HSE06 on r2SCAN+rVV10 geometries gives a polar o-phase (Pca21) HfO2 (001) film with 7 layers of metal ions and vacuum on both sides (bare slab, polar direction along c, face labels follow the polarization of the bulk-truncated structure) (remark: not checked against measurements; the film left that phase as it relaxed, and what it became depends on the search; the k-mesh can miss a band edge) an IP of the P+ surface of 8.15 eV, an E_vac − E_VBM at the negative polar surface of 8.21 eV, an EA (positive polar face) of 2.84 eV, an EA (negative polar face) of 2.91 eV and a calculated band gap (counting any surface states) of 5.30 eV.